DFT results

When La3RhAu (No. 63) is calculated with r²SCAN+SOC, the density of states within about 0.2 eV of the Fermi level is 0.833 states/eV per atom.